Simulation summary

Compound	Space group	Method	Electrons per atom (filled shells, In 5p)	Band centre from the Fermi level (filled shells, In 5p) [eV]
Au4 In1 Sr1 Zn1	I-4m2	DFT (r2SCAN)	2.7	-3.94